Simulation summary

Compound & Case & Method & Remark & Isotropic ¹¹⁹Sn hyperfine coupling a [MHz] & Axial ¹¹⁹Sn hyperfine coupling b (A∥ = a + 2b) [MHz] \\
\hline
baddeleyite-type HfO$_{2}$ & Sn substituting for Hf next to S substituting for O, charge -1, spin 1/2, on the O site with 3 Hf at a mean 2.08 Å, about C1 symmetry, nucleus: Sn with 4 O at 2.04 to 2.27 Å and 1 S at 2.38 Å, part of the defect and with the most spin & r2SCAN on HSE06 geometries & this charge is never the stable one; the isotropic part lacks core polarization & -22283 & -66.8 \\
cassiterite (SnO$_{2}$) & Sc substituting for Sn, charge 0, spin 1/2, about Cs symmetry, nucleus: Sn with 6 O at 2.00 to 2.16 Å, 2.16 Å from the atom with the most spin & r2SCAN on HSE06 geometries & the isotropic part lacks core polarization & 134 & 4.43 \\